trigonal Ga₃BN₃P (space group P3m1) / PBEsol+D3(BJ)-ATM / calculated VBM–CBM gap: 0.44 eV